First-principles data

DFT (r2SCAN) run on amorphous InGaZnO4, O atom (bonded to 1 Ga and 2 Zn; 3.30 Å from the defect) at an O vacancy (charge +2; the missing O was bonded to 1 In and 2 Ga; nearest metals In at 2.1 Å, Ga at 2.6 Å, Ga at 2.7 Å, Ga at 2.8 Å and Zn at 3.0 Å) (remark: not checked against measurements; a learned potential made the glass; includes a lasting rearrangement of the glass; without the cell's charged background, about 0.2 eV higher per unit of positive charge; with the core hole its sign may differ) finished: initial-state O 1s core-level binding energy shift relative to the O average in the defect-free film = -0.02 eV, O 1s binding energy shift in the initial-state approximation, relative to the same atom without the defect = -0.26 eV